crystal, symmetry, functional, remark, ΔE_mix vs. I4̄m2 In₂GaAl₂N₅ and I4̄m2 Sc₂GaAl₂N₅ [meV per atom]
ScInGaAl₂N₅, "C222₁, no. 20", MS0, doubtful: it includes the strain energy of another functional's geometry, -13.19